Simulation summary

According to PET-OMAD-S (machine-learned potential), Bi2SbAs [Pm, #6] has a formation energy referenced to the R3m phases of BiSb and BiAs of 20.29 meV/atom.